1. GaAs (gallium arsenide), (110) face, 10.2 Å slab: PBE+D3(BJ) (remark: doubtful: it includes the strain energy of another functional's geometry) surface energy 0.81 J/m2; vs observed: surface energy 0.86 J/m² (zinc-blende, (110) face)
2. O8Pb2SiSn in P2: SevenNet-l3i5 (machine-learned potential) elastic Debye temperature 380.4 K
3. W4Se5S3 in Cm, Bi substituting for Se (site 3 of 5), 1 in 10: PBE+D3(BJ) (remark: doubtful: the moment doesn't fit the electron count, so bands are partly filled on this k-mesh) net spin moment of the cell 0.752 μB, largest spin moment on one atom 0.083 μB
4. Ga4S3Se2Te in P1: DFT-PBEsol mean electron mass 0.17 m_e